## TaW6Mo2As (P4/nmm)
r²SCAN results
crystal density: 15.97 g cm⁻³
cohesive energy (E_coh): 7.06 eV atom⁻¹
N(E_F): 0.381 per eV per atom

## ZnTe + 45% CdTe (dopants: Li 10^20.7/cm³ and S 10^20.3/cm³, growth conditions: 1000 °C and anion share 1)
Our DFT code (r²SCAN) results
common logarithm of the number of holes per cubic centimeter: 20.44
log10(compensating charge concentration [cm^-3]): 19.49
log₁₀ solid solubility (cm⁻³): 20.90
supersaturation expressed as a chemical potential difference: -0.0359 eV

## LiSbClF5 (P1), (101) surface, against: InP
HSE06, with the vacuum from r²SCAN+rVV10 results
ionization energy I from DFT-HSE06: 10.19 eV
EA (HSE06): 4.93 eV

## GaP doped with cadmium to a concentration of 1.2×10¹⁵ cm⁻³ at a strain of +0.52%
VASP (PBEsol) results
remark: the next with an even envelope
ΔE to the next level: 27.4 meV

## Zn2GaSe3Br (P1)
r²SCAN+rVV10 results
computed energy band gap: 2.17 eV

## sample of AlN with 10^17.9 Mg and 10^18.5 O dopant atoms per cubic centimeter that was grown at 900 °C (anion share 1, hydrogen pressure 10^0 bar) before annealing at 850 °C
VASP (PBEsol with hybrid band edges) results
remark: hydrogen from H2 or its compound with the anion, whichever gives it the lower chemical potential
acceptor level measured from the valence-band edge: 1.22 eV

## Ba2Rh (R-3m)
GGA-PBE results
crystal density: 4.88 g cm⁻³
cohesive energy (E_coh): 3.34 eV atom⁻¹
N(E_F): 0.66 per eV per atom

## 4H-SiC, doped with 10^18.65 cm⁻³ B, grown at 2000 °C with anion share 1
Our DFT code (r²SCAN) results
common logarithm of the number of holes per cubic centimeter: 17.90
log10(compensating charge concentration [cm^-3]): 13.73
supersaturation expressed as a chemical potential difference: -0.696 eV